DFT results

crystal, symmetry, case, theory, remark, result
ScSe, #194, -, rev-vdW-DF2, -, density of states within about 0.2 eV of the Fermi level 0.706 states/eV per atom; mean Fermi velocity 3.198 10⁵ m/s
Hf5ZrC2P2, Amm2, -, r²SCAN-L, -, density of states within about 0.2 eV of the Fermi level 0.352 states/eV per atom
Ru4MoV5, #123, -, r²SCAN+rVV10, -, density of states within about 0.2 eV of the Fermi level 1.131 states/eV per atom
NbSn2Se6, C2/m, at 1 GPa, TM, -, density of states within about 0.2 eV of the Fermi level 0.228 states/eV per atom
Sn4Co, #125, "+1% biaxial strain in the (001) plane, other dimensions held", HISS, "doubtful: the cells may differ in a second way, such as a distortion that only some of them made, so their differences needn't come from the stated change", "density of states within about 0.2 eV of the Fermi level 0.230 states/eV per atom; energy relative to the unstrained cell 0.193 meV/atom; mean in-plane stress, positive in tension 2.224 GPa"
Ta2ZrC3, #139, -2.4% uniaxial strain along [100], PBEsol, -, "density of states within about 0.2 eV of the Fermi level 0.298 states/eV per atom; energy relative to the unstrained cell 10.21 meV/atom; uniaxial stress, positive in tension -11.96 GPa"
Co5Al3, P3m1, on the lattice of Cu5Al3, HISS, -, density of states within about 0.2 eV of the Fermi level 0.212 states/eV per atom; spin polarisation near the Fermi level 16.02 %; largest spin moment on one atom 2.370 μB
Pt3ZrGe2Si2, #6, on the lattice of ZrNi3Ge2Si2, LDA, -, density of states within about 0.2 eV of the Fermi level 0.411 states/eV per atom
In2CAt2, #164, -, rSCAN, -, density of states within about 0.2 eV of the Fermi level 0.311 states/eV per atom
Pt2IrSi4, #12, on the lattice of IrPt2Ge4, vdW-DF-C09, -, density of states within about 0.2 eV of the Fermi level 0.267 states/eV per atom
BaIr2Ga5, Immm, -, vdW-DF-C09, -, density of states within about 0.2 eV of the Fermi level 0.417 states/eV per atom
Ni3Pb, Pm-3m, -, PBEsol+SOC, -, density of states within about 0.2 eV of the Fermi level 0.731 states/eV per atom